Computed values

Task: estimate the MS-PBEl result for a neutral O interstitial in Mg2Rh in Cmcm (36-atom cell).
Answer: density of states within about 0.4 eV of the Fermi level 0.300 states/eV per atom

Task: estimate the r²SCAN+SOC result for Y2PtSi3 in P6/mmm, hexagonal.
Answer: density of states within about 0.4 eV of the Fermi level 0.310 states/eV per atom

Task: estimate the r²SCAN+SOC result for Ca3Ir4Ge4 in I-43m, cubic.
Answer: density of states within about 0.4 eV of the Fermi level 0.406 states/eV per atom

Task: estimate the r²SCAN-L result for La8GeSe4S3 in R-3m, rhombohedral.
Answer: density of states within about 0.4 eV of the Fermi level 0.513 states/eV per atom

Q: What does r²SCAN+D3(BJ) give for a neutral S vacancy (site 1 of 4) in TaNb2MoS8 in Pmm2 (24-atom cell) (remark: doubtful: the average over energy may be far from the value at the Fermi level itself, and can even change the other way)?
A: The density of states within about 0.4 eV of the Fermi level is 0.494 states/eV per atom.

Task: estimate the LDA result for a neutral missing tellurium atom in Sc4C2SbTe in P-6m2, hexagonal (32-atom cell).
Answer: density of states within about 0.4 eV of the Fermi level 0.420 states/eV per atom

Q: What does BEEF-vdW give for Hf substituting for La in LaPdZn in P31m (1 in 9)?
A: The density of states within about 0.4 eV of the Fermi level is 0.708 states/eV per atom.

Task: estimate the LDA result for a neutral missing yttrium atom in YSc2S3 in P-3m1, trigonal (24-atom cell).
Answer: density of states within about 0.4 eV of the Fermi level 0.446 states/eV per atom

Q: What does BEEF-vdW give for a neutral missing tin atom in La5CoSn in P4/mmm, tetragonal (28-atom cell)?
A: The density of states within about 0.4 eV of the Fermi level is 1.358 states/eV per atom.

Task: estimate the r²SCAN+D3(BJ)-ATM+SOC result for neutral selenium on the scandium site in YScSe2 in P4/mmm, tetragonal (32-atom cell).
Answer: density of states within about 0.4 eV of the Fermi level 0.506 states/eV per atom

Q: What does rVV10 give for a neutral Se vacancy (site 1 of 6) in TaWMoSe6 in Cm (27-atom cell)?
A: The density of states within about 0.4 eV of the Fermi level is 0.447 states/eV per atom.

Q: What does r²SCAN+SOC give for silicon at the arsenic position in Cu3AsSe4 in P-43m, cubic (1 in 8)?
A: The density of states within about 0.4 eV of the Fermi level is 0.440 states/eV per atom.

Task: estimate the optB88-vdW result for ZnCr2Te4 in Fd-3m, cubic.
Answer: density of states within about 0.4 eV of the Fermi level 0.225 states/eV per atom, spin polarisation near the Fermi level 69.55 % and largest spin moment on one atom 3.291 μB

Q: What does r²SCAN give for nickel at the platinum position in Cr3Si-type Nb3Pt (25% Ni) (remark: doubtful: the average over energy may be far from the value at the Fermi level itself, and can even change the other way)?
A: The density of states within about 0.4 eV of the Fermi level is 1.022 states/eV per atom.

Q: What does HISS give for a neutral missing selenium atom (site 3 of 8) in TiSn2PtSe8 in P1, triclinic (24-atom cell)?
A: The density of states within about 0.4 eV of the Fermi level is 0.088 states/eV per atom.

Task: estimate the r²SCAN result for a neutral missing gold atom (site 2 of 5) in MnAu12Ag3 in P4/mmm, tetragonal (32-atom cell) (remark: doubtful).
Answer: density of states within about 0.4 eV of the Fermi level 0.315 states/eV per atom